{"formula": "Hf2VC3", "sg": "P2/m, monoclinic", "xc": "DFT (r2SCAN)", "average DOS within approximately ±0.4 eV of the Fermi level [states/eV per atom]": 0.319}